DFT results

Within DFT-r2SCAN, Re3Al2Si4 (Fmmm) is found to have an E<sub>f</sub> of -0.39 eV atom⁻¹.
tetragonal Ba<sub>2</sub>ScCl<sub>7</sub> (P4<sub>2</sub>/m, tetragonal) was studied in DFT-r2SCAN, where its E<sub>f</sub> equals -2.69 eV atom⁻¹.
Within DFT-r2SCAN, tetragonal Ba<sub>3</sub>GeO<sub>5</sub> (I4/mcm, tetragonal) is found to have a net magnetization of 0.00 μ_B/atom.
Er2Pd6Be (Fm-3m) was studied in DFT-r2SCAN (remark: 4f moments left out), where its net magnetization equals 0.00 μ_B/atom.
A (321) slab of tetragonal Ba<sub>4</sub>As<sub>2</sub>Te (I-42d, tetragonal) was studied in r2SCAN+rVV10, where its surface energy γ equals 0.64 J m-2.
trigonal Sr<sub>2</sub>Pd<sub>6</sub>Si (P-3m1, trigonal) was studied in DFT-r2SCAN, where its mean atomic volume equals 18.7 Å³ per atom.
The neutral Te vacancy in orthorhombic NaLiSr<sub>4</sub>BiAsTe<sub>2</sub> (Pmmn, orthorhombic) (in the tellurium-rich limit) was studied in r2SCAN+rVV10, where its defect formation energy equals 4.61 eV.
Within DFT-r2SCAN, triclinic Y<sub>2</sub>Bi<sub>12</sub>PtRuO<sub>24</sub> (P1, triclinic) is found to have a mean atomic volume of 17.1 Å³ per atom.
Within DFT-HSE06, Zn3PCl2F (Pm) is found to have a computed E<sub>gap</sub> of 2.12 eV.
Within DFT-HSE06, orthorhombic KTaTeO<sub>6</sub> (Imma, orthorhombic) is found to have a computed minimum vertical gap between the valence and conduction bands of 4.71 eV, a mass per unit volume of 5.47 g/cm^3 and an energy relative to the most stable decomposition products of -75 meV per atom.
Pd on Ag's site in LaAg3Sb2S6 (R3) was studied in r2SCAN+rVV10, against HSE06's band edges, where its position of the defect's donor level below E<sub>CBM</sub> equals 1.89 eV, its energy of the defect's acceptor level (E<sub>VBM</sub> = 0) equals 0.38 eV, its deepest defect energy level (above the VBM or below the CBM, whichever is closer) equals 0.38 eV, its acceptor-related emission peak energy equals 0.93 eV and its classical barrier for nonradiative carrier capture equals 0.31 eV.
Within the study of doping limits (r2SCAN, against HSE06's band edges), orthorhombic BaY<sub>2</sub>Te<sub>4</sub> (Pnma, orthorhombic) is found to have a p-type dopability limit above the valence band edge of -0.53 eV and an n-type pinning energy below the CBM of -0.76 eV.